First-principles data

BuNH2 adsorbed on bare TiN(100), 0.86 intact molecules per nm²; rev-vdW-DF2; shortest bond from adsorbate N to surface Ti 2.31 Å